DFT results

Q: What does r²SCAN give for InAu$_{2}$Ag$_{3}$ [P$\bar{3}$m1]?
A: The root-mean-square Fermi velocity is 13.49 10⁵ m/s, the plasma frequency along a is 8.57 eV, the plasma frequency along b is 8.57 eV and the plasma frequency along c is 7.91 eV.

Task: estimate the r²SCAN result for Mo$_{2}$TiC$_{2}$ [Cmcm].
Answer: formation energy -0.3 eV/atom

Q: What does r²SCAN give for Sn$_{2}$Zn$_{3}$Rb$_{2}$Sb$_{6}$ [I$\bar{4}$3m]?
A: The formation energy is -0.3 eV/atom.

Task: estimate the r²SCAN+rVV10 result for RuTeSe [P2$_{1}$3].
Answer: density 8.61 g/cm³, energy above competing phases 12 meV/atom and cohesive energy 4.44 eV/atom

Q: What does r²SCAN give for CdAcPO [R$\bar{3}$m]?
A: The formation energy is -2.0 eV/atom.

Q: What does r²SCAN give for Ta$_{2}$Ti$_{2}$O$_{9}$ [C2/m]?
A: The density is 5.41 g/cm³ and the cohesive energy is 7.08 eV/atom.

Q: What does r²SCAN give for Ga$_{2}$CaO$_{4}$ [Pnma]?
A: The shear modulus is 59 GPa and the Young's modulus is 153 GPa.

Q: What does time-dependent r²SCAN give for GeS$_{2}$ [I$\bar{4}$2d]?
A: The main peak of electron energy loss by TDDFT is 19.2 eV.

Q: What does r²SCAN give for Ag3B5O9 [P-6m2]?
A: The formation energy is -1.7 eV/atom.

Q: What does HSE06+D3 give for Cu2CdSnTe4 [I-42m]?
A: The energy above competing phases is -1 meV/atom.

Task: estimate the r²SCAN result for Pd$_{4}$La$_{3}$ [R$\bar{3}$] (spin-orbit: if heavy).
Answer: logarithmic mean energy of the phonons that couple in r2SCAN, with any correction for spin-orbit coupling 7.8 meV, London penetration depth without defects in r2SCAN, with any correction for spin-orbit coupling 95 nm, coherence length without defects in r2SCAN, with any correction for spin-orbit coupling 493 nm and product of λ and the phonons' mean square energy 44 meV²

Q: What does r²SCAN give for NaAsP2S6 [P21]?
A: The formation energy is -0.5 eV/atom.

Task: estimate the r²SCAN+rVV10 result for ScAsTe$_{3}$ [C2/m].
Answer: formation energy -0.7 eV/atom

Q: What does r²SCAN give for Na$_{2}$CsAs$_{4}$ [P4/mmm]?
A: The contrast of the reflectance between polarisations at 555 nm is 79 points.

Q: What does r²SCAN+rVV10 give for Li2IrSb [F-43m]?
A: The contrast of the reflectance between polarisations at 633 nm is 0 points and the redness a* less yellowness b* is 13.

Task: estimate the r²SCAN result for InHf$_{2}$C [R$\bar{3}$m].
Answer: density 11.43 g/cm³, energy above competing phases 27 meV/atom, cohesive energy 6.48 eV/atom and states at Fermi level 0.23 per eV per atom
When InHf2C (P63/mmc) is measured, the density is 11.57 g/cm³ (theoretical density from lattice parameters).